Simulation summary

At the r2SCAN+rVV10 level, Ta2KTe4 (space group C2/m, monoclinic) shows an average Bader volume of K of 23.1 Å3, an average Bader volume of Ta of 16.0 Å3 and an average Bader volume of Te of 37.7 Å3. At the r2SCAN+rVV10 level, C12H10MnN2O6 (space group C2/c, monoclinic) shows an electric field gradient (EFG) Vzz at nitrogen nuclei of -7.72 ×10²¹ V/m², an asymmetry parameter of the electric field gradient at N of 0.10, a N quadrupolar coupling magnitude of 3.82 MHz, a highest zero-field quadrupole resonance frequency of the N nuclei of 2.96 MHz, an electric field gradient (EFG) Vzz at manganese nuclei of 3.54 ×10²¹ V/m² and an asymmetry parameter of the electric field gradient at Mn of 0.50. At the r2SCAN+rVV10 shifted to the HSE06 gap level, TaKI3Cl3 (space group R3m, rhombohedral) shows an ordinary refractive index at 589 nm of 2.84 and a RI at 589 nm (along c) of 2.35. According to r²SCAN, PtPdHf2 (space group Amm2, orthorhombic) has a N(EF) with SOC of 0.50 per eV per atom. At the r²SCAN level, Hf2CrB6 (space group P6/mmm) shows an unscreened Drude ħω_p of 3.41 eV, a smallest principal value of unscreened ħω_p of 3.35 eV, a lowest plasmon frequency of 22.15 eV, a solar-weighted absorptance of an optically thick sample of 47 %, a daylight transmission at 10 nm thickness of 29 % and a width of the hyperbolic region of 0.00 eV. At the r²SCAN level, TaSnSe2 (space group C2, monoclinic) shows a Drude plasma energy ħΩ_p of 3.63 eV, a vF,rms of 5.84 ×10⁵ m/s, an electrical resistivity times electron MFP of 24.0 ×10⁻¹⁶ Ω m², a minimum plasma energy ħω_p of 2.47 eV, a maximum plasma frequency of 4.31 eV and a best-axis ρλ of 16.9 ×10⁻¹⁶ Ω m². According to r²SCAN, La4Rh2Au5 (space group P2/m) has a 44 component of the elastic stiffness tensor in Voigt notation of 23.7 GPa, a 55 component of the elastic stiffness tensor in Voigt notation of 23.5 GPa, a 66 component of the elastic stiffness tensor in Voigt notation of 23.0 GPa, a 15 component of the elastic stiffness tensor in Voigt notation of -11.5 GPa, a 25 component of the elastic stiffness tensor in Voigt notation of -0.6 GPa and a 35 component of the elastic stiffness tensor in Voigt notation of -12.6 GPa. At the r²SCAN level, In2Au15Ba2 (space group R-3m, rhombohedral) shows an average Bader volume of Ba of 24.3 Å3, an average Bader volume of Au of 20.7 Å3 and an average Bader volume of In of 19.5 Å3.